Computed values

hydrogenated amorphous SiCN with 39 atomic percent hydrogen (simulated as Si36N22C28H54), reaction Si-H + CH3OH → Si-OCH3 + H2 of one molecule with one Si-H bond, at one 1.5 Å bond picked as typical, with the attacked Si bonded to 1 H, 1 N and 2 C, and the leaving H to 1 Si, with the molecule beside it, before it reacts / r²SCAN+rVV10 (remark: the glass is a bond-switching model) / internuclear distance r between the attacked silicon and the leaving hydrogen: 1.49 angstrom / internuclear distance r between the attacked silicon and the oxygen of the attacking molecule: 3.96 angstrom / separation of the migrating hydrogen from the molecule-derived oxygen: 0.97 angstrom / H(leaving)–H(transferred) distance: 1.84 angstrom
Si44N62H26 supercell representing amorphous SiN:H with 20 at% H, reaction Si-H + NH3 → Si-NH2 + H2 of one molecule with one Si-H bond, at one 1.48 Å bond picked for a low transition state, with the attacked Si bonded to H at 1.48, N at 1.78, N at 1.81 and N at 1.82 Å, and the leaving H to 1 Si, with the molecule beside it, before it reacts / r²SCAN+rVV10 (remark: the glass is a bond-switching model) / internuclear distance r between the attacked silicon and the leaving hydrogen: 1.47 angstrom / internuclear distance r between the attacked silicon and the nitrogen of the attacking molecule: 3.91 angstrom / separation of the migrating hydrogen from the molecule-derived nitrogen: 1.02 angstrom / H(leaving)–H(transferred) distance: 2.45 angstrom
hydrogenated amorphous silicon carbide (SiC:H) with 42% H (modelled as Si40C44H60), reaction Si-H + HCl → Si-Cl + H2 of one molecule with one Si-H bond, at one 1.48 Å bond picked as typical, with the attacked Si bonded to H at 1.48, C at 1.85, C at 1.87 and C at 1.89 Å, and the leaving H to 1 Si, with the molecule beside it, before it reacts / r²SCAN+rVV10 (remark: the glass is a bond-switching model) / internuclear distance r between the attacked silicon and the leaving hydrogen: 1.48 angstrom / internuclear distance r between the attacked silicon and the chlorine of the attacking molecule: 5.56 angstrom / separation of the migrating hydrogen from the molecule-derived chlorine: 1.32 angstrom / H(leaving)–H(transferred) distance: 3.98 angstrom
hydrogenated amorphous SiCN with 21 atomic percent hydrogen (simulated as Si46N32C26H28), reaction Si-H + HF → Si-F + H2 of one molecule with one Si-H bond, at one 1.48 Å bond picked for a low product, with the attacked Si bonded to 1 H and 3 N, and the leaving H to 1 Si, with the molecule beside it, before it reacts / r²SCAN+rVV10 (remark: the glass is a bond-switching model) / internuclear distance r between the attacked silicon and the leaving hydrogen: 1.47 angstrom / internuclear distance r between the attacked silicon and the fluorine of the attacking molecule: 2.90 angstrom / separation of the migrating hydrogen from the molecule-derived fluorine: 1.00 angstrom / H(leaving)–H(transferred) distance: 3.08 angstrom
silicon-rich amorphous SiN:H network in which H makes up 13% of the atoms (Si52N56H16 cell), reaction Si-H + HF → Si-F + H2 of one molecule with one Si-H bond, at one 1.47 Å bond picked for a low transition state, with the attacked Si bonded to 1 H and 3 N, and the leaving H to 1 Si, with the molecule beside it, before it reacts / r²SCAN+rVV10 (remark: the glass is a bond-switching model) / internuclear distance r between the attacked silicon and the leaving hydrogen: 1.44 angstrom / internuclear distance r between the attacked silicon and the fluorine of the attacking molecule: 3.10 angstrom / separation of the migrating hydrogen from the molecule-derived fluorine: 1.02 angstrom / H(leaving)–H(transferred) distance: 1.76 angstrom
hydrogenated amorphous silicon, with 10% H (modelled as H12Si108), reaction Si-H + H2O → Si-OH + H2 of one molecule with one Si-H bond, at one 1.5 Å bond picked for a low transition state, with the attacked Si bonded to H at 1.50, Si at 2.30, Si at 2.32 and Si at 2.32 Å, and the leaving H to 1 Si, with the molecule beside it, before it reacts / r²SCAN+rVV10 (remark: a learned potential made the glass) / internuclear distance r between the attacked silicon and the leaving hydrogen: 1.50 angstrom / internuclear distance r between the attacked silicon and the oxygen of the attacking molecule: 4.01 angstrom / separation of the migrating hydrogen from the molecule-derived oxygen: 0.97 angstrom / H(leaving)–H(transferred) distance: 3.47 angstrom